{"compound": "SnGe4", "space_group": "Imma", "system": "-1.2% biaxial strain in the (100) plane", "method": "DFT-HSE06", "energy relative to the unstrained cell [meV/atom]": 3.371, "mean in-plane stress, positive in tension [GPa]": -1.824}
{"compound": "ordered Mg₀.₅Zn₀.₅S", "space_group": "Pna2₁", "system": "+1% biaxial strain in the (001) plane", "method": "r2SCAN+D4", "energy relative to the unstrained cell [meV/atom]": 1.617, "mean in-plane stress, positive in tension [GPa]": 1.224}
{"compound": "Zr₂MoAu", "space_group": "P4/mmm", "system": "+1.5% shear strain between [100] and [001]", "method": "PET-MAD-S 1.6 (machine-learned potential)", "energy relative to the unstrained cell [meV/atom]": 0.741, "shear stress [GPa]": 0.764}
{"compound": "greenockite (CdS)", "system": "+4.5% biaxial strain in the (0001) plane, other dimensions held", "method": "DFT-PBEsol", "energy relative to the unstrained cell [meV/atom]": 38.30, "mean in-plane stress, positive in tension [GPa]": 5.141}
{"compound": "CdHfO3", "space_group": "R-3", "system": "+2.4% biaxial strain in the (10-10) plane, other dimensions held", "method": "PET-OMAD-S (machine-learned potential)", "energy relative to the unstrained cell [meV/atom]": 13.96, "mean in-plane stress, positive in tension [GPa]": 6.828}
{"compound": "Al₃P₂As", "space_group": "I4̄m2", "system": "+0.5% biaxial strain in the (001) plane", "method": "SCAN", "energy relative to the unstrained cell [meV/atom]": 0.413, "mean in-plane stress, positive in tension [GPa]": 0.658}
{"compound": "La₂Ag₄ZnIn₃", "space_group": "Amm2", "system": "+4.5% shear strain between [100] and [010]", "method": "DFT-PBEsol", "energy relative to the unstrained cell [meV/atom]": 4.065, "shear stress [GPa]": 1.279}
{"compound": "RbLiZnS₂", "space_group": "C2/c", "system": "+4.5% biaxial strain in the (100) plane, other dimensions held", "method": "DFT-r2SCAN", "energy relative to the unstrained cell [meV/atom]": 22.95, "mean in-plane stress, positive in tension [GPa]": 3.325}
{"compound": "ordered Mg₀.₄Cd₀.₆Te", "space_group": "I4̄m2", "system": "+0.8% uniaxial strain along [100]", "method": "DFT-r2SCAN", "energy relative to the unstrained cell [meV/atom]": 0.271, "uniaxial stress, positive in tension [GPa]": 0.311}
{"compound": "CaIn₂PbBr₆", "space_group": "R3", "system": "+3% uniaxial strain along [0001], other dimensions held", "method": "DFT-PBEsol", "energy relative to the unstrained cell [meV/atom]": 1.925, "uniaxial stress, positive in tension [GPa]": 0.575}
{"compound": "SrMgSe2", "space_group": "R-3m", "system": "+1.5% biaxial strain in the (0001) plane, other dimensions held", "method": "DFT (LDA)", "energy relative to the unstrained cell [meV/atom]": 4.239, "mean in-plane stress, positive in tension [GPa]": 1.893}
{"compound": "alpha-ZnP₂", "space_group": "P4₃2₁2", "system": "-0.75% uniaxial strain along [001]", "method": "PET-OMat-S (machine-learned potential)", "energy relative to the unstrained cell [meV/atom]": 0.323, "uniaxial stress, positive in tension [GPa]": -0.701}